PBEsol + Landauer transport run on S in fcc Rh (at the Σ3 (111)[1-10] coherent twin STGB), occupying Rh lattice sites, 3.2 solutes per nm² (remark: the same calculation in r2SCAN missed its lab check on pure metals' clean boundaries; may not be converged) finished: solute-induced increase in specific grain boundary resistance = 0.249 fΩ m², RA = 0.327 fΩ m², electron reflection coefficient R (mean) = 41.8 %, ballistic Landauer conductance per unit area = 1.280 ×10¹⁵ S/m²
r²SCAN-D4/SMD//B3LYP-D4 run on the aqueous cleavage of the In-P bond of In(OH)2(H2O)-PH2 (a cluster model of InP) by HF2⁻, 3 further explicit waters, etchant at 1 mol/L, a path on which the metal first binds the new group (remark: this method missed its lab check; includes the metal's uptake of water; the metal may hold too few waters) finished: Gibbs free energy of the reactant complex relative to the separated reactants at 25 °C = -30.3 kJ mol⁻¹, ΔG of TS1 for In-F bond formation at 25 °C with respect to the separate reactants = -6.7 kJ mol⁻¹, ΔG(INT1) at 25 °C relative to separated reactants (scissile bond intact, incoming non-water ligand coordinated to the metal) = -42.3 kJ mol⁻¹, Gibbs energy ΔG of transition state 2 (transfer of hydrogen) relative to the infinitely separated reactants at 25 °C = 24.7 kJ mol⁻¹, relative Gibbs energy ΔG of INT2 (bond uncleaved, incoming non-water group bound to the metal, 25 °C, separated reactants as zero) = -5.5 kJ mol⁻¹, free energy of the third transition state (In-P bond breaking) with respect to the isolated reactants at 25 °C = 5.2 kJ mol⁻¹
r²SCAN run on amorphous InGaZnO4 with a low mass density of 5.24 g cm⁻³, O atom (bonded to 1 In and 2 Ga; 2.71 Å from the defect) at an O vacancy (charge 0; the missing O was bonded to 1 In, 1 Ga and 1 Zn; nearest metals Zn at 1.6 Å, Ga at 1.8 Å, In at 2.5 Å, Zn at 2.6 Å and In at 3.1 Å) (remark: not checked against measurements; a learned potential made the glass; with the core hole its sign may differ) finished: ΔEB(O 1s, initial state) with respect to the pristine-film O average = 0.10 eV, O 1s binding energy shift in the initial-state approximation, relative to the same atom without the defect = -0.06 eV
PBEsol (partly with r²SCAN force constants) + T-matrix and Boltzmann transport run on alpha-Al2O3 in R-3c, vacancy on O's site, charge +2, no free-carrier scattering, 1e20 defects/cm³, 300 K, relaxation-time approximation (remark: the same calculation in r2SCAN missed its lab check on dopants that give free carriers; the defect's scattering is probably a little low; a lower structure may have been missed; this charge state may not be the stable one) finished: 50% accumulation frequency of the lattice thermal conductivity = 4.3 THz, phonon mean free path Λ corresponding to a normalized cumulative thermal conductivity of 50% = 54 nm
optB88-vdW//r²SCAN+rVV10 run on hydroxylated m-ZrO2(-111) with 4.5 × 10¹⁴ bridging OH/cm², reaction BuPO3H2 → O2P(OH)Bu* + H* (by O-H scission; BuPO3H2 = butylphosphonic acid), 1.33 nm² supercell (remark: r2SCAN+rVV10 missed its lab check on barriers; a lower path may exist) finished: energy of the transition state with respect to the separated reactants = -2.43 eV
r²SCAN+rVV10 run on bare TiN(100) slab, reaction [C2H5O]* + Mo(NtBu)2(NMe2)2 → NMe2* + [C2H5O]Mo(NtBu)2(NMe2) (Mo(NtBu)2(NMe2)2 = bis(tert-butylimido)bis(dimethylamido)molybdenum) at a full inhibitor layer of ethanol (bound by EtOH → C2H5O* + ½ H2; 6.7 per nm²), less one molecule per cell,, 1.78 nm² supercell (remark: not checked against measurements) finished: reaction energy from the separated reactants to the adsorbed products = -0.32 eV, overall reaction energy, separated reactants to separated products = 0.43 eV
r²SCAN+rVV10 run on Si(110) with one H on every top Si atom after H→F exchange of 2.4 per nm², 1.25 nm² surface cell (remark: this method missed its lab check on level shifts) finished: valence-band maximum (VBM) of the upper half-slab on the absolute vacuum scale = -5.23 eV, E_CBM − E_vac for the slab's top half = -4.01 eV
r²SCAN-D4//ωB97X-D3(BJ) run on gaseous P(OEt), name: ethoxophosphorus (remark: not checked against measurements) finished: vertical IP = 8.19 eV, adiabatic ionization energy (AIE) = 7.82 eV, vertical electron affinity (VEA) = 0.47 eV, adiabatic electron affinity (AEA) = 0.61 eV, anion vertical detachment energy = 0.72 eV
HSE06 + transition-state theory with a kT/h prefactor run on O vacancy near the interface of a HfO2 and SiO2 bilayer on Si(110), HfO2 outermost, 1.2 Å into the amorphous SiO2 from interface 1, the upper (110) face of Si against SiO2, total charge 0, reaction: Si-Si + H2 → Si-H + H-Si (remark: one path at one site in one model; not checked against measurements) finished: log₁₀ of the forward reaction rate (s⁻¹) including zero-point energy at 125 °C = -3.4, log₁₀ of the forward reaction rate (s⁻¹) including zero-point energy at 400 °C = 3.5, log10 k_−1 (k_−1 in s⁻¹, reverse step, ZPE-corrected) at 125 °C = -19.1, log10 k_−1 (k_−1 in s⁻¹, reverse step, ZPE-corrected) at 400 °C = -5.8
ωB97M-V/SMD//B3LYP-D4 run on acid hydrolysis of the Si–N bond in the silicon nitride cluster model Si(NHSiH3)2F-NHSiH3 by H3O⁺ in aqueous solution, extra explicit waters: 3, etchant: 1 M, mechanism: associative, path: alternative to the lowest found (remark: this method missed its lab check; ωB97M-V's Si-N barriers are far below those from measured etch rates) finished: activation free energy at 25 °C (largest rise from the reactants or any earlier minimum) = 49.3 kJ mol⁻¹
PBE0-D3(BJ) on r²SCAN+rVV10 geometries run on amorphous organosilicate dielectric (SiCOH) with a CH2 bridge fraction of 0.25 (model composition Si32C16O48H32), reaction Si-C + HF → Si-F + H-C of one molecule with one Si-C bond, site selected as typical, Si–C distance 1.85 Å, first shell of 2 O and 2 C for the attacked Si, 2 H and 2 Si for the leaving C, Si–C–neighbor angles 105°, 109°, 118° (remark: not checked against measurements; the glass is a bond-switching model) finished: initial-state energy (molecule next to the bond) referenced to the free gas and the bare glass = -0.45 eV
GGA-PBEsol run on NiAl in Pm-3m, step along [1-11] on the (110) surface, unreconstructed, one layer high, from the vicinal (3 2 -1) surface with terraces 5.8 Å wide, for the Ni atom with 10 neighbours within 2.98 Å finished: displacement u⊥ from the bulk lattice site (normal to the vicinal plane, positive outwards) = -0.12 Å, mean bond-length relaxation (d − d_bulk)/d_bulk = -2.2 %, centre of gravity of the occupied d states referenced to the Fermi energy = -1.98 eV